Computed values

rearranged fluorinated hex-La2O3(0001) with F, F-substituted at 3.3 O per nm² (2 F per O), in-plane supercell area: 1.20 nm2; HSE06//r2SCAN+rVV10 (remark: a rebuilt layer, which a real surface needn't reach; the slab may be too thin); valence-band maximum (VBM) of the upper half-slab on the absolute vacuum scale: -7.21 eV; E_LUMO − E_vac for the upper half of the slab: -0.97 eV